Computed values

crystal; space group; case; method; result
Ni₃Cu₃Sn₂; #25; biaxial ε∥ = +1%, (100) plane; r2SCAN; "average DOS within approximately ±0.2 eV of the Fermi level 0.496 states/eV per atom; strain energy 1.770 meV/atom; mean in-plane stress σ∥ (positive = tensile) 2.257 GPa"
InAl₃P₂As₂; #25; -; r2SCAN; "cell parameter a 4.005 angstrom; cell parameter along the b axis 4.018 angstrom; length of lattice vector c 11.37 angstrom; density 3.699 g/cm3; average nearest-neighbor distance ⟨dNN⟩ 2.427 angstrom; smallest first-neighbour distance of aluminum 2.387 angstrom"